Calculated properties

aluminum arsenide (F$\bar{4}$3m) (in compression along [110], other stresses relaxed) was studied in r²SCAN, where its strain energy at 12% compressive strain equals 151.6 meV per atom.